DFT results

crystal  space group  case  functional  remark  result
Ge(111) surface with Cl termination  -  reaction SiH2(g) + Cl* → SiH2Cl* (insertion in a surface bond) at a surface Ge atom, 1.25 nm² supercell  RPBE//r2SCAN+rVV10  not checked against measurements; a barrierless path may exist; a structure isn't fully relaxed; other bonds change too; the products lie above the transition state; the saddle covers only part of the step  relative energy of the transition state (zero = separated reactants) -1.48 eV
Cu(100), with half a layer of Cl in fourfold hollows (c(2×2))  -  surface Cu atom (bonded to 12 Cu; 3.4 Å below the surface's top heavy atom; one of 16 alike)  r2SCAN ΔSCF on r2SCAN+rVV10 geometries  -  Cu 2p3/2 core-level binding energy relative to E_F (calibrated against one experimental peak) 932.73 eV; Cu 2p3/2 binding energy shift relative to the substrate peak -0.07 eV; Cu 2p3/2 core-level shift excluding final-state screening, relative to the same line of the substrate -0.08 eV; relaxation contribution to the Cu 2p3/2 chemical shift with respect to the substrate peak 0.01 eV
the reaction CH2CHCH* → C2H2* + CH2* on Si-terminated NiSi2(111)  -  -  optB88-vdW//rev-vdW-DF2  the same calculation in rev-vdW-DF2 missed its lab check  activation energy (E_a) relative to the adsorbed reactant state 1.96 eV
gas-phase dissociative electron attachment e⁻ + Ir(acac)(C2H4) → Ir(C2H4)⁻ + acac  -  acac: acetylacetonato  r2SCAN-D4//ωB97X-D3(BJ)  not checked against measurements; a ground state's spin is unsure  0 K thermochemical limit for the reaction 3.06 eV
pristine Mo(110) surface  -  reaction MoO2Cl2 → MoOCl2* + O* (dissociative adsorption), 1.12 nm² supercell  r2SCAN+rVV10  not checked against measurements; other bonds change too  reaction energy relative to the separated reactants -5.49 eV
a-InGaZnO4 (cooling rate 270 K/ps)  -  Zn atom (bonded to 3 O; 2.96 Å from the defect) at interstitial H (charge -1; as a hydroxyl; nearest metals Ga at 2.5 Å, In at 2.7 Å, Zn at 3.0 Å, In at 3.4 Å and In at 3.5 Å)  r2SCAN  not checked against measurements; a learned potential made the glass; it may ionize in a larger cell; metals trap two of the electrons, and in HSE06 such forms are almost never as stable as charge +1; without the cell's charged background, about 0.2 eV higher per unit of positive charge; with the core hole its sign may differ  Zn 1s binding energy shift without final-state effects, relative to the Zn average in the defect-free film 0.26 eV; defect-induced initial-state shift in the Zn 1s binding energy of the same atom -0.16 eV
reaction of the F⁻ anion with SiH(GeH3)(SiH3)–GeH3 (model compound for SiGe) that cleaves the Si–Ge linkage in water  -  1 M etchant, 3 more waters treated explicitly, associative channel  LC-ωPBE-D3(BJ)/SMD//B3LYP-D4  this method missed its lab check; no saddle was found, so a constrained structure stands in for it  free energy of the second transition state (Si–Ge bond breaking) relative to the isolated reactants at 25 °C 105.3 kJ mol⁻¹
gaseous BiBr3⁺  -  doublet, cation of: bismuth tribromide  ωB97X-D3(BJ)  -  shortest Bi–Br bond length (central atom to ligand) 2.482 Å; center-to-ligand d_max(Bi–Br) 2.627 Å; smallest Br–Bi–Br bond angle 66 deg; largest ∠Br–Bi–Br 98 deg
hexagonal lanthanum oxide  -  La vacancy (V_La), total magnetic moment 1 μB for q = 0 and 0 μB for q = -1, metastable configuration at q = 0  HISS  the same atoms are lower as another defect; such values missed their lab check  luminescence band width at 0 K for capture of an electron by the defect with charge 0 0.48 eV
amorphous AlN  -  one N2 molecule, at one cell's lowest site, centred 2.11 Å from the nearest atom of the undisturbed glass, closest contact N to Al 1.90 Å  r2SCAN on r2SCAN+rVV10 geometries  not checked against measurements; a learned potential made the glass; for the intact gas, which may also react with the glass; the gas is partly an ion, which semilocal DFT favours  binding energy of the dissolved species in the host (free gas as zero, negative if bound) 2.86 eV
the aqueous conversion of [Ti(C6H4O2)(OH)3(H2O)]⁻ (distorted octahedral, singlet, ligand bound by 2 phenolic O) to [Ti(C6H4O2)(OH)3]⁻ (trigonal bipyramidal, singlet, ligand bound by 2 phenolic O)  -  balanced by liquid water; ligand, in any protonation state: catecholate  PBE0-D3(BJ)/SMD//B3LYP-D4 with no outer waters  not checked against measurements  standard ΔG at 25 °C -10.0 kJ mol⁻¹
a-HfO2 with a surface OH coverage of 6.7 per nm²  -  reaction [C5H7O2]* + Hf(MeCp)2Me(OMe) → Me* + [C5H7O2]Hf(MeCp)2(OMe)* (Hf(MeCp)2Me(OMe) = methoxo(methyl)bis(methylcyclopentadienyl)hafnium) at a full inhibitor layer of acetylacetone (enol) (bound by Hacac + OH* → C5H7O2* + H2O; 3.3 per nm²), surface cell area 1.19 nm², p = 10 Pa  transition-state theory on ωB97M-V//r2SCAN+rVV10  not checked against measurements; a product has no bond to the surface, and might desorb; an unconfirmed saddle; one patch of a glass that a learned potential made; with estimated vibrations  log10 k_r (reverse reaction, k_r in s⁻¹) at 250 °C -0.2
elementary step Rh(CH2CHCH2)(CO)2* + * → Rh(CH2CHCH)(CO)2* + H* on Rh(211)  -  -  RPBE//rev-vdW-DF2  -  activation energy (E_a) relative to the adsorbed reactant state 0.44 eV; transition-state level on the energy profile, with the gas-phase reactant as zero -1.86 eV
gas-phase dissociation Co(CO)(NO)(SMe2)⁺ → Co(CO)(NO)⁺ + Me2S  -  -  ωB97M-V//ωB97X-D3(BJ)  not checked against measurements; spin-contaminated  D(0 K) 1.88 eV
chlorine interstitial defect in amorphous In-Ga-Zn oxide of metal composition In:Ga:Zn = 5:1:6  -  at a site where it rests at charge -1 as a chloride ion, with Cl bonded to Zn at 2.44 Å, Zn at 2.49 Å, In at 2.63 Å, In at 2.68 Å, Fermi level at the conduction band minimum, against ½Cl2  HISS  a learned potential made the glass; not checked against measurements; one site in one model  ΔE_f (charge -1) -0.23 eV
rock-salt HfN  Fm-3m  -  r2SCAN+SOC  not checked against measurements  total Fermi surface area, summed over both spins 45.3 Å⁻²; ⟨v_F⟩ 11.7 ×10⁵ m/s; density of states at the Fermi level 0.296 states/(eV atom)